Computed values

Calculations on monoclinic HfO2, space group P21/c, with Sr on 3.12% and Ta on 6.25% of cation sites (cell and ions relaxed to zero stress, single Hf29Ta2SrO64 SQS cell) with r2SCAN+rVV10 yield a mean Born effective charge of Ta of 6.18 e, a mean Born effective charge of Hf of 5.16 e, a mean Born effective charge of Sr of 2.60 e and a mean Born effective charge of O of -2.57 e.
Calculations on an O atom (bonded to 3 In and 1 Zn at 1.98 to 2.33 Å) in amorphous In-Zn-O with In:Zn = 2:1 (no defects, quench #5) with LAK on r2SCAN geometries (remark: such values missed their lab check; a learned potential made the glass; the sign means little, as η is near 1) yield a quadrupole coupling C_Q of ¹⁷O of -2.90 MHz.